First-principles data

Calculations on aluminium oxide in R-3c, no. 167 (corundum structure, uniaxial compression along [0001], all other stress components relaxed) with r2SCAN meta-GGA (remark: past the first instability in r2SCAN) yield a lowest normal-mode frequency of a small supercell at 24% compression strain (center-of-mass translations omitted, negative for an unstable mode) of 4.64 THz, a lowest normal-mode frequency of a small supercell at 26% compression strain (center-of-mass translations omitted, negative for an unstable mode) of 1.62 THz and a lowest normal-mode frequency of a small supercell at 30% compression strain (center-of-mass translations omitted, negative for an unstable mode) of -5.44 THz.
With r2SCAN meta-GGA, we obtain for niobium metal in Im-3m, no. 229 (tensile axis ∥ [100], all other σij = 0) a frequency of the softest non-translational phonon mode in a small supercell under 5% tensile strain (negative values denote imaginary modes) of 1.95 THz.
With r2SCAN meta-GGA, we obtain for Mo in Im-3m (in shear on (112) along [11-1], other stresses relaxed) a lowest vibrational frequency of a small supercell strained 21% in shear (rigid translations removed, imaginary shown as negative) of 3.40 THz and a lowest vibrational frequency of a small supercell strained 24.5% in shear (rigid translations removed, imaginary shown as negative) of 2.52 THz.
Calculations on aluminum in Fm-3m, no. 225 (shear plane (111), shear direction [11-2], isotropic tension held at 2 GPa, remaining stresses relaxed, with the hydrostatically expanded crystal as the stress and strain reference) with r2SCAN meta-GGA (remark: past the first instability in r2SCAN) yield a lowest vibrational frequency of a small supercell strained 17.5% in shear (rigid translations removed, imaginary shown as negative) of -1.61 THz.
Calculations on ruthenium monosilicide in Pm-3m, no. 221 (tensile axis ∥ [110], all other σij = 0) with r2SCAN meta-GGA (remark: past the first instability in r2SCAN) yield a frequency of the softest non-translational phonon mode in a small supercell under 7.5% tensile strain (negative values denote imaginary modes) of -2.38 THz, a frequency of the softest non-translational phonon mode in a small supercell under 12.5% tensile strain (negative values denote imaginary modes) of -5.56 THz and a frequency of the softest non-translational phonon mode in a small supercell under 20% tensile strain (negative values denote imaginary modes) of -7.29 THz.
Calculations on copper in Fm-3m, no. 225 (shear plane (111), shear direction [-1-12], remaining stresses zero) with r2SCAN meta-GGA (remark: past the first instability in r2SCAN) yield a lowest vibrational frequency of a small supercell strained 14% in shear (rigid translations removed, imaginary shown as negative) of 1.68 THz and a lowest vibrational frequency of a small supercell strained 24.5% in shear (rigid translations removed, imaginary shown as negative) of -1.79 THz.
Calculations on silicon nitride in P63/m, no. 176 (structure type β-Si3N4, shear loading on (11-20) parallel to [0001], other σij = 0) with r2SCAN meta-GGA yield a min. optical phonon freq. (Γ point, 26.2% shear strain, imaginary if < 0) of 5.60 THz.
Calculations on gallium(III) arsenide in F-43m, no. 216 (under hydrostatic tension) with r2SCAN meta-GGA yield a min. phonon freq. (12% avg. linear strain, small-supercell q-points, excl. Γ acoustic modes, imaginary if < 0) of 2.15 THz.
With r2SCAN meta-GGA, we obtain for silicon in Fd-3m, no. 227 (shear plane (110), shear direction [001], remaining stresses zero) a lowest vibrational frequency of a small supercell strained 28% in shear (rigid translations removed, imaginary shown as negative) of 3.26 THz.
With r2SCAN meta-GGA, we obtain for magnesia in Fm-3m, no. 225 (shear plane (110), shear direction [1-10], remaining stresses zero) (remark: past the first instability in r2SCAN) a lowest vibrational frequency of a small supercell strained 17.5% in shear (rigid translations removed, imaginary shown as negative) of -4.28 THz and a lowest vibrational frequency of a small supercell strained 21% in shear (rigid translations removed, imaginary shown as negative) of -5.66 THz.
With r2SCAN meta-GGA, we obtain for silicon carbide in P63mc, no. 186 (polytype 4H, unconfined compression, loading axis [0001]) (remark: past the first instability in r2SCAN) a lowest normal-mode frequency of a small supercell at 24% compression strain (center-of-mass translations omitted, negative for an unstable mode) of 2.83 THz.
Calculations on cobalt disilicide in Fm-3m, no. 225 (fluorite phase, (001)[100] shear deformation with the remaining strain components free to relax) with r2SCAN meta-GGA (remark: past the first instability in r2SCAN) yield a lowest vibrational frequency of a small supercell strained 10.5% in shear (rigid translations removed, imaginary shown as negative) of -2.03 THz, a lowest vibrational frequency of a small supercell strained 14% in shear (rigid translations removed, imaginary shown as negative) of -3.53 THz, a lowest vibrational frequency of a small supercell strained 17.5% in shear (rigid translations removed, imaginary shown as negative) of -4.97 THz and a lowest vibrational frequency of a small supercell strained 28% in shear (rigid translations removed, imaginary shown as negative) of -6.22 THz.